Li2MgGeSe4 (space group Pmn21); r2SCAN+rVV10; crystal density: 3.71 g/cm³; energy relative to the most stable decomposition products: 1 meV atom⁻¹; energy of cohesion: 3.53 eV atom⁻¹; vs experiment: Li2MgGeSe4 (orthorhombic): density 3.686 g/cm³ (single crystal, 153 K, calculated from X-ray cell)
Li2PdCl6 (space group P-31m); HSE06; calculated minimum direct band gap: 2.91 eV
RhTe2 (space group Pa-3), (100) surface; RPBE; ΔE_O (RPBE): 2.00 eV; E_ads of OH (RPBE): 0.84 eV; relative adsorption energy E_ad(O) − E_ad(OH) at the RPBE level: 1.16 eV
Pt2NiAl (space group P4/mmm), interstitial H; r2SCAN; binding energy (BE) of one additional H atom: -0.36 eV; V(host + one H atom) − V(host): 2.1 Å³; ΔM_tot of the cell on adding one H atom: -0.85 μ_B
LaTh2GaAs2 (space group Imm2); r2SCAN; energy relative to the most stable decomposition products: 92 meV atom⁻¹; density of states at the Fermi level: 0.34 per eV per atom
BaNH (barium imide) (space group Cmcm); r2SCAN+rVV10; heat of formation: -0.79 eV atom⁻¹; vs experiment: BaNH (Fm-3m): formation enthalpy -53.8 kcal/mol (298 K)
ZnTe, doped with 10^19.8 cm⁻³ P and 10^17.5 cm⁻³ S, grown at 1000 °C with anion share 0.2; VASP (PBEsol); log₁₀ of the hole density in cm⁻³: 19.80; acceptor energy level: 0.0447 eV; log10 of the compensating charge density in cm⁻³: 15.43; supersaturation of the dopant: -0.315 eV
SrAlF5 (strontium aluminum fluoride) (space group C2/c); an estimate of Eu²⁺'s light (r2SCAN+U ΔSCF and a learned potential's force constants); estimated Eu²⁺ Stokes shift: 0.12 eV; estimated FWHM of the Eu²⁺ emission band at room temperature: 139 meV